DFT results

interstitial O near the a-SiO₂/a-InGaZnO₄ interface (model 2), 6.3 Å into the amorphous InGaZnO4 from interface 2, bonded to 1 Ga + 1 In + 1 Zn at charge +2, bonded to 1 Ga + 1 In + 1 Zn at charge -2 by HISS (remark: one site in one model; shallow levels aren't counted; the defect moves or rebonds away from this site; its depth differs with its charge) -> stable charge with the Fermi level at the VBM of amorphous InGaZnO4 2 e, stable charge with the Fermi level at the CBM of amorphous InGaZnO4 -2 e